Computed values

With r²SCAN+U, we obtain for CoO6Sr2W [P-1, no. 2] an electron mass (at 7° from a) of 1.5 m_e, an electron mass (at 31° from the normal to the ac plane) of 2.2 m_e and an electron mass (at 8° from the normal to the ab plane) of 4.3 m_e. Calculations on Cl8PbTcTl2 [P-1, no. 2] with r²SCAN+rVV10 yield an electron mass (at 5° from [101]) of 21 m_e. With r²SCAN+rVV10, we obtain for GePbTe2 [R-3m, no. 166] an electron mass (in the ab plane) of 0.21 m_e and an electron mass (along c) of 0.059 m_e. With r²SCAN+rVV10, we obtain for GeO [I4/m] an electron mass (in the ab plane) of 2.9 m_e and an electron mass (along c) of 0.37 m_e. Calculations on GdCrO4 [I4122] with r²SCAN+U yield an electron mass (in the ab plane) of 5.8 m_e and an electron mass (along c) of 2.3 m_e. Calculations on Hg2MgTe3 [Cc, no. 9] with r²SCAN+rVV10 yield an electron mass (at 14° from [101]) of 0.077 m_e, an electron mass (at 14° from [10−1]) of 0.079 m_e and an electron mass (along b) of 0.081 m_e. With r²SCAN+rVV10, we obtain for Zn4(C2O4)(PO4)2·2H2O [P2_1/c, no. 14] an electron mass (along b) of 3.2 m_e. With r2SCAN meta-GGA, we obtain for AlCrMgS4 [Imma, no. 74] an electron mass (along a) of 0.61 m_e, an electron mass (along b) of 0.73 m_e and an electron mass (along c) of 1.8 m_e. With r²SCAN+rVV10, we obtain for C18H30F2O2P2 [P-1, no. 2] an electron mass (at 5° from a) of 3.9 m_e and an electron mass (at 8° from [01−1]) of 21 m_e. Calculations on Lu2O4Sr [Cmcm, no. 63] with r2SCAN meta-GGA yield an electron mass (along a) of 0.41 m_e, an electron mass (along b) of 0.68 m_e and an electron mass (along c) of 1.3 m_e. Calculations on Ag2Se3TeY2 [Cm, no. 8] with r²SCAN+rVV10 yield an electron mass (at 9° from c) of 0.36 m_e, an electron mass (at 9° from the normal to the bc plane) of 0.43 m_e and an electron mass (along b) of 0.99 m_e. Calculations on GeO6PdRh [P4_2nm, no. 102] with r2SCAN meta-GGA yield an electron mass (in the ab plane) of 5.1 m_e and an electron mass (along c) of 9.3 m_e.